{"formula": "decomposition of the MoO adsorbate to Mo and O adatoms on molybdenum (321)", "xc": "rev-vdW-DF2", "Mo-O bond length in the transition state (breaking bond) [Å]": 2.59, "magnitude of the TS imaginary frequency with the slab atoms held fixed [cm^-1]": 78, "net charge on the adsorbate at the saddle point (Bader partitioning) [e]": -0.98, "zero-point vibrational energy correction to the forward reaction barrier [eV]": -0.02}
{"formula": "alpha-quartz SiO2", "sg": "P3221", "case": "N on O's site next to interstitial H, charge 0, C1 symmetry, atom: the defect's H, with 1 N as neighbours", "xc": "DFT (r2SCAN)", "largest principal self-force constant with all other atoms frozen [eV/Å²]": 42.4, "on-site force constant along the intermediate principal axis (all other atoms fixed) [eV/Å²]": 4.87, "smallest eigenvalue of the on-site force-constant matrix with all other atoms held fixed [eV/Å²]": 0.58, "harmonic ZPE(H) − ZPE(D) [meV]": 86}
{"formula": "Ce-doped polar orthorhombic ZrO2 (Pca2₁) with Ce on 9.38% of cation sites", "case": "all stresses relaxed to zero, one SQS model Zr29Ce3O64, homogeneous (not domain-wall) switching with polar and spacer layers swapped", "xc": "DFT (r2SCAN)", "remark": "the same calculation in r2SCAN+rVV10 missed its lab check; real films switch at far lower fields", "E_c,int from the path's maximum slope, forward direction [MV/cm]": 7.5, "intrinsic E_c from the steepest slope of the path (backward) [MV/cm]": 7.1}
{"formula": "InGaZnO4 (amorphous, low density, 4.75 g/cm³)", "case": "In atom (bonded to 4 O; to 5 O without the defect; 2.59 Å from the defect) at an O vacancy holding two H (charge +2; as one H on metal and a hydroxyl; the missing O was bonded to 2 In, 1 Ga and 1 Zn; nearest metals Zn at 2.0 Å, Ga at 2.1 Å, In at 2.6 Å, In at 2.7 Å and Ga at 3.3 Å)", "xc": "DFT (r2SCAN)", "remark": "such values missed their lab check, which had only other elements; a learned potential made the glass", "¹¹⁵In quadrupolar coupling constant C_Q [MHz]": 395, "asymmetry parameter of the nuclear quadrupole interaction": 0.51}
{"formula": "p(2×2) asymmetric-dimer phase of bare Si(100)", "case": "band of the Mo-O stretch of O bonded to Mo (one mode per cell) at the reacting site after the step MoO2Cl2 → MoO2Cl* + Cl*, 1.2 nm² supercell", "xc": "r²SCAN+rVV10", "remark": "not checked against measurements; this method's intensities are noisy on Si and Ge, and weak ones by twofold or more; the product may have lower forms", "infrared intensity I_⊥ (per cell, field perpendicular to the surface plane) [km/mol]": 77}
{"formula": "Ti(NH)I2(a) → TiI2(a) + NH(a), TiN(100), N/Ti termination", "xc": "harmonic transition-state theory on optB88-vdW//rev-vdW-DF2", "remark": "the same calculation in rev-vdW-DF2 missed its lab check on barriers; the saddle has no imaginary mode on a rigid slab", "log10 of the forward rate coefficient in s⁻¹ at 200 °C": -13.9, "log10 of the forward rate coefficient in s⁻¹ at 300 °C": -9.2, "log10 of the forward rate coefficient in s⁻¹ at 400 °C": -5.9, "log₁₀(k_−1/s⁻¹), reverse step, per site with θ = 1 for each reacting adsorbate, T = 300 °C": 7.9}
{"formula": "Pt(CO)2/PtSi(011), Si-terminated, axes b < a < c", "xc": "RPBE//rev-vdW-DF2", "remark": "the same calculation in rev-vdW-DF2 missed its lab check", "formation energy ΔE_f with respect to solid platinum and gaseous CH4, H2O and H2 [eV]": 3.25}
{"formula": "electron-impact ion-pair formation from gas-phase Si2HCl5 giving rearranged SiCl3SiHCl⁺ and Cl⁻", "case": "parent molecule: pentachlorodisilane", "xc": "CCSD(T)//ωB97X-D3(BJ)", "remark": "not checked against measurements", "0 K thermochemical threshold energy [eV]": 8.61}
{"formula": "pair of neutral Cu and As atoms in vacuum", "case": "CM-frame energies, classical scattering off the repulsive wall of the lowest electronic state found", "xc": "scalar-relativistic LDA", "remark": "not checked against measurements", "transport cross section at 100 eV [Å²]": 3.56, "transport cross section at 300 eV [Å²]": 2.30, "transport cross section at 1000 eV [Å²]": 1.27, "transport cross section at 3000 eV [Å²]": 0.644}
{"formula": "layered hexagonal AlN doped with 8.33 cat% In, held flat", "case": "epitaxially strained to the (0001) plane of the wurtzite phase at -2% biaxial strain, single Al44In4N48 SQS", "xc": "DFT (r2SCAN)", "remark": "not checked against measurements", "relative energy (wurtzite film = 0) [meV per formula unit]": 640.0}
{"formula": "bilayer of a-HfO2 on top of a-InGaZnO4", "case": "O atom (bonded to 2 Zn at 1.87 to 1.96 Å and 1 In at 2.07 Å; 1.7 Å from the defect's centre; at the interface) at interstitial H (charge +1; 1.7 Å into the amorphous HfO2 from the interface) in a stack", "xc": "r²SCAN ΔSCF on HSE06 geometries", "remark": "atoms' shifts narrowly missed their lab check; one small model of the interface", "ΔE_B(O 1s) referenced to the average line position inside the a-InGaZnO4 layer without the defect [eV]": -0.37}
{"formula": "β-Si3N4(0001) with 6.0 OH and 6.0 NH per nm²", "case": "etch step (*N)2SiF2 + HF(g) + HF(g) → (*N)SiF3 + *NH + HF(g) (HF breaking the Si-N back bond, with a second HF as the proton's relay; once the site has reacted with 1 HF; the site also has a dative bond to *NH2), 1.50 nm² cell", "xc": "r²SCAN+rVV10", "remark": "one edge is a state of the slab's back; the surface is metastable, as it has a lower form", "position of the slab's highest filled level prior to reaction, with the vacuum level set to zero [eV]": -6.40, "E_LUMO (slab, before reaction, vs. vacuum) [eV]": -1.82}
{"formula": "rutile tin dioxide", "sg": "P42/mnm, No. 136", "case": "cobalt interstitial (Co_i), lowest-energy state along the hop path", "xc": "hybrid DFT (HSE06)", "remark": "not checked against measurements", "relaxation volume at charge +2, Fermi level at the top of the valence band [Å^3]": 8.9, "relaxation volume in charge state +2 with the Fermi level at the conduction band minimum [Å^3]": 26.6}
{"formula": "hydroxylated monoclinic ZrO2(-111), with 4.5 bridging OH per nm², carrying the product of O-H* + Ru(tmm)(CO)3 → O-Ru(CO)3(tmm·H)*", "case": "H2 adsorbed, 1.33 nm² cell, gas at 10 Pa", "xc": "transition-state theory on ωB97M-V//r²SCAN+rVV10", "remark": "not checked against measurements", "log10 θ_eq of the intact molecule at 250 °C, neglecting reactions": -8.1}
{"formula": "Si–O scission (cluster: Si(CH3)3-OSiH3, model for: low-k SiCOH, etchant: aq. H3PO4 with H3O⁺)", "case": "3 additional explicit water molecules, 1 M preassociated etchant, direct pathway without adduct formation", "xc": "ωB97M-V/C-PCM//B3LYP-D4", "remark": "this method missed its lab check; the change with temperature is unreliable", "log10 of the Eyring rate constant per bond (s⁻¹) at 80 °C and 1 M preassociated etchant": -1.3, "log10 of the Eyring rate constant per bond (s⁻¹) at 160 °C and 1 M preassociated etchant": -0.4}
{"formula": "Si(110) covered with adsorbed hydrogen", "case": "neutral In atom on Si's site, 1.25 nm² surface cell", "xc": "RPBE//r²SCAN+rVV10", "remark": "r2SCAN+rVV10 missed its lab check", "segregation energy from the sixth atomic layer to the top atomic layer (negative if favourable) [eV]": 0.09, "segregation energy from the sixth atomic layer to the second atomic layer (negative if favourable) [eV]": -0.12, "segregation energy from the sixth atomic layer to the third atomic layer (negative if favourable) [eV]": -0.03, "segregation energy from the sixth atomic layer to the fourth atomic layer (negative if favourable) [eV]": -0.02, "segregation energy from the sixth atomic layer to the top atomic layer, with that site's H gone to the gas as ½ H2 (negative if favourable) [eV]": -0.53}
{"formula": "BN", "sg": "F-43m", "case": "H on N's site, charge +2, no free-carrier scattering", "xc": "r²SCAN + T-matrix and Boltzmann transport", "remark": "this method missed its lab check on dopants that give free carriers; the defect's scattering is probably a little low", "defect concentration n_d that lowers κ_L by 10% at 300 K [cm^-3]": 4.5e+18, "defect concentration n_d that lowers κ_L by 50% at 300 K [cm^-3]": 6.7e+19}
{"formula": "gaseous SOCl⁻", "case": "triplet, anion of: chlorooxosulfur", "xc": "ωB97M-V//ωB97X-D3(BJ)", "remark": "a ground state's spin is unsure", "singlet–triplet splitting ΔE_ST (singlet minus triplet, no ZPE) [eV]": 0.00}
{"formula": "gas-phase dissociation Ge(OMe) → Ge + OCH3", "xc": "CCSD(T)//ωB97X-D3(BJ)", "remark": "not checked against measurements; an atom's spin-orbit lowering may be too small", "bond strength (BDE, 0 K) [eV]": 3.70}
{"formula": "gas-phase reaction GeCl2(thf) → GeCl2 + THF", "case": "thf: tetrahydrofuran", "xc": "ωB97M(2)//PBE0-D3(BJ)", "remark": "not checked against measurements", "bond dissociation energy at 298 K (as an enthalpy) [kJ mol⁻¹]": 79.4}
{"formula": "α-Al2O3", "sg": "R-3c", "case": "C on Al's site next to interstitial O, charge +2, C1 symmetry, local vibrational mode: the 4th highest of 5", "xc": "DFT (r2SCAN)", "fraction of the mode's kinetic energy localized on the defect's O atom": 0.35, "mode kinetic energy fraction on O at 1.43 Å from the defect's O": 0.25, "fraction of the mode's kinetic energy localized on the defect's C atom": 0.14, "mode kinetic energy fraction on O at 1.40 Å from the defect C atom (higher value of 2 such neighbors)": 0.09, "squared amplitude of the normalised mass-weighted eigenvector on one O atom at a distance of 1.37 Å from the defect C": 0.08, "KE(O)/KE(mode) for O at 1.40 Å from defect C (lower ratio of 2 such atoms)": 0.05}
{"formula": "gaseous AsH⁻", "case": "doublet, anion of: arsenic monohydride", "xc": "ωB97X-D3(BJ)", "Hirshfeld charge of the arsenic atom [e]": -0.88, "Hirshfeld charge of the hydrogen atom [e]": -0.12, "Hirshfeld spin population on the As atom": 0.97, "Hirshfeld spin population on the H atom": 0.03}
{"formula": "α-aluminum fluoride", "sg": "R-3c, No. 167", "case": "tungsten interstitial (W_i)", "xc": "hybrid DFT (HSE06)", "remark": "a lower state may be missing; spin-orbit coupling matters here, and is left out; less sure for a partly filled d or f shell; the host's gap may be too narrow; this method missed its lab check", "transition level (+3/+4) above E_v [eV]": 1.91, "transition level (+3/+4) below E_c [eV]": 8.62, "triple donor level (+2/+3) above E_v [eV]": 4.12, "triple donor level (+2/+3) below E_c [eV]": 6.42, "double donor level (+1/+2) above E_v [eV]": 6.74, "double donor level (+1/+2) below E_c [eV]": 3.80}
{"formula": "gallium arsenide", "sg": "F-43m, No. 216", "case": "S on As's site at the extrinsic stacking fault on (111), +1 charge state, referenced to the corresponding bulk site on the energetically favored side of the polar fault", "xc": "PBEsol on rescaled r²SCAN geometries (VASP)", "remark": "not checked against measurements; uncertain by about 0.005 eV from the potential step across the fault", "site energy at 1.2 Å from the fault center toward the cation face (cubic stacking) [eV]": -0.001, "E_site (hexagonal stacking, 2.0 Å from the fault midplane toward the anion face) [eV]": -0.021, "relative energy of the site with local hexagonal stacking 4.5 Å from the fault midplane on the cation-face side [eV]": -0.021}